r2SCAN predicts that BiCHf3 in Cmcm has a shear elastic modulus of 54 GPa and a tensile modulus of 142 GPa. r2SCAN+U+rVV10 gives AsBiTe3 in C2/m a shear elastic modulus of 15 GPa and a tensile modulus of 38 GPa. r2SCAN+U gives Mn35O40Sb2 in P-1 a shear elastic modulus of 59 GPa and a tensile modulus of 156 GPa. r2SCAN predicts that ReCo3Al4 in R-3m has a shear elastic modulus of 115 GPa and a tensile modulus of 291 GPa. r2SCAN+rVV10 gives AlPt2Zn in P4/mmm a shear elastic modulus of 86 GPa and a tensile modulus of 228 GPa. r2SCAN gives N4Ti5 in P-1 a shear elastic modulus of 147 GPa and a tensile modulus of 368 GPa. Experimentally, TiN0.8 (alloy, Fm-3m) has a Young's modulus of 408 GPa (film, 298 K, approximate composition, 5 um magnetron-sputtered coating on steel, nanoindentation). r2SCAN gives SrHf2N3 in P-3m1 a shear elastic modulus of 142 GPa and a tensile modulus of 343 GPa. r2SCAN gives AlCu4Ni in P-6 a shear elastic modulus of 61 GPa and a tensile modulus of 163 GPa. r2SCAN predicts that B4Be2Ta3 in C2/m has a shear elastic modulus of 246 GPa and a tensile modulus of 568 GPa. r2SCAN+U predicts that CrLu2O6 in P21/m has a shear elastic modulus of 43 GPa and a tensile modulus of 110 GPa. r2SCAN predicts that Cs2F24K6Rb6Si4Te3 in I-4m2 has a shear elastic modulus of 8 GPa and a tensile modulus of 20 GPa. r2SCAN gives PdPtSe2 in P42/mmc a shear elastic modulus of 20 GPa and a tensile modulus of 55 GPa. PBEsol gives dinickel germanide (Ni2Ge) in P21/m a shear elastic modulus of 60 GPa and a tensile modulus of 161 GPa. r2SCAN predicts that ordered Ca2Ge0.5Si0.5 in P21/m has a shear elastic modulus of 24 GPa and a tensile modulus of 59 GPa. r2SCAN+rVV10 gives C6H12P6O2N8Cl6 in P-1 a shear elastic modulus of 6 GPa and a tensile modulus of 16 GPa. r2SCAN predicts that Co17Ni12 in I-43m has a shear elastic modulus of 63 GPa and a tensile modulus of 172 GPa.